DFT results

According to GGA-PBEsol, GaAuZr [No. 216] has a calculated lowest direct band-gap energy E_dir of 0.623 eV.

According to DFT-LDA, InAuSc2 [No. 123] (remark: doubtful: it includes the strain energy of another functional's geometry) has a ΔE_f of -0.70 eV/atom.

At the WC level, SrMg2PAs [P3m1] shows a ΔE_f of -0.99 eV/atom.

According to SevenNet-0 (machine-learned potential), AuNaICl [No. 160] has a cell volume per atom of 38.0 A^3/atom.

According to r2SCAN meta-GGA, Li2SiS3 [No. 36] has a calculated E_gap of 3.47 eV.

At the r2SCAN meta-GGA level, CuAgV4C2 [No. 187] shows a volumetric mass density of 6.963 g/cc, a mean NN distance of 2.186 Å, a unit-cell parameter a of 2.885 Å, a c lattice constant of 13.20 Å and a mean bond length between the Ag site and its 12 nearest neighbours of 2.878 Å.

According to HSE06 hybrid DFT, CoMgGe [No. 129] has a density of states within about 0.2 eV of the Fermi energy of 0.300 states/eV per atom.

According to PET-MAD-S 1.6 (machine-learned potential), HfZrCTe [P63mc] has a lowest ω_opt(Γ) (< 0 if imaginary) of 68.90 cm⁻¹.

According to HSE12s, InTi3 [No. 123] has a calculated E_gap of 0.00 eV.

At the vdW-DF level, La2ScZn [P4mm] shows a ΔE_f of -0.18 eV/atom.

According to r2SCAN+D3(BJ), Ga2AgLiTe4 [No. 82] (remark: doubtful: it includes the strain energy of another functional's geometry) has a ΔE_mix vs. I-42d LiGaTe2 and I-42d AgGaTe2 of -0.318 meV atom⁻¹.

At the MACE-MPA-0 (machine-learned potential) level, MgCaPH [No. 166] (under biaxial strain of +2% in the (11-20) plane) shows a cell volume per atom of 19.2 A^3/atom.

According to HSE06 hybrid DFT, Al5Ti3 [No. 65] (remark: doubtful: it includes the strain energy of another functional's geometry) has a ΔE_f of -0.43 eV/atom.

At the GGA-PBEsol level, NiSrP [No. 187] shows a lowest ω_opt(Γ) (< 0 if imaginary) of 129.7 cm⁻¹.

At the HSEsol level, NiReB2 [No. 38] shows a calculated E_gap of 0.00 eV.

At the evGW0@PBEsol level, GeTiO4 [Cc] (+2% biaxial strain in the (100) plane) (remark: doubtful: the cells may differ in a second way, such as a distortion that only some of them made, so their differences needn't come from the stated change) shows a calculated E_gap of 7.28 eV.

According to r2SCAN meta-GGA, Bi3In4Sb [No. 215] has a bulk modulus B_0 of 38 GPa.

At the GGA-PBEsol level, Ni3CoCr [No. 8] shows a magnetization M of 0.26 μB per atom.

At the HSE06 hybrid DFT level, RhCoNb10 [No. 12] (under biaxial strain of +1.5% in the (100) plane) shows a calculated E_gap of 0.00 eV.

At the PET-MAD-S 1.6 (machine-learned potential) level, Lu3InC2F4 [Cm] shows a ΔE_f of -2.35 eV/atom.

According to GFN1-xTB (tight binding), 8H-silicon carbide [No. 186] (under biaxial strain of +0.5% in the (0001) plane) has an E_strained − E_unstrained of 0.858 meV atom⁻¹ and an average of the two in-plane principal stresses (tension taken as positive) of 2.421 GPa.

According to r2SCAN meta-GGA, HfTi4Mn [P-1] has a unit-cell parameter a of 4.474 Å, a unit-cell edge length b of 5.293 Å, a c lattice constant of 5.468 Å, a volumetric mass density of 7.077 g/cc, a mean NN distance of 2.552 Å and an average nearest-neighbor distance around Hf (CN = 14) of 3.002 Å.

According to HSE06+D3, TiTeHI [No. 160] has a cell volume per atom of 20.4 A^3/atom.

At the r2SCAN meta-GGA level, Ba2AuSb [Fm-3m] shows a ΔE_f of -1.12 eV/atom.